At the r2SCAN meta-GGA level, ordered Sc₀.₈₇₅In₀.₁₂₅N (I4/mmm) shows an E_form of -1.89 eV/atom.